First-principles data

Crystal & Symmetry & Functional & G-modulus [GPa] & Young's modulus (Y) [GPa] & Poisson's coefficient ν & Density [g/cm3] & Bulk modulus B [GPa] & A^U \\
\hline
Al3 Au1 Ni2 Zr3 & P-62m & r2SCAN meta-GGA & 69.3 & 179 & 0.29 & 7.34 & 144 & 0.46 \\
In3 La3 Rh2 & C2/m & r2SCAN meta-GGA & 31.8 & 82.0 & 0.29 & 7.68 & 64.8 & 0.83 \\
Au8Sb & I4/mmm & r2SCAN meta-GGA & 10.1 & 29.7 & 0.46 & 17.1 & 135 & 0.55 \\
Ga4 Mg1 Sr5 & P4/mmm & r2SCAN meta-GGA & 21.1 & 51.2 & 0.21 & 4.02 & 29.8 & 1.0 \\